Computed values

Zr₃GeO₈ (space group No. 121) was studied in G0W0 from r2SCAN, with spin-orbit coupling where it matters, averaged at 300 K, over all directions, where its average hole effective mass (G0W0) equals 2.67 m_e.
wurtzite magnesium telluride was studied in G0W0 from r2SCAN, with spin-orbit coupling where it matters, averaged at 300 K, over all directions, where its average hole effective mass (G0W0) equals 0.95 m_e.